DFT results

TaNI2 on N-terminated ε-TaN(10-11) | rev-vdW-DF2 (remark: some starts fell apart, so it may be short-lived) | shortest Ta-N distance (adsorbate Ta, surface N) 2.25 Å | shortest Ta-Ta bond length at the adsorbate/surface interface 2.75 Å | shortest I-Ta distance (adsorbate I, surface Ta) 2.88 Å | shortest N-Ta distance (adsorbate N, surface Ta) 2.06 Å | max. Ta-I bond length (adsorbate) 2.83 Å | d_Ta–N of the adsorbed species 1.89 Å